At the HSE06 ΔSCF on r2SCAN geometries level, a defect pair of a hydrogen interstitial and zirconium-site calcium in monoclinic zirconium oxide [P2$_{1}$/c] (charge -1, atom: Ca with 1 H at 2.19 Å and 7 O at 2.25 to 2.38 Å, part of the defect) (remark: such values missed their lab check, which had only other elements) shows a ΔE$_{B}$(Ca 2p) relative to Ca_Zr (q = -2) of 0.36 eV.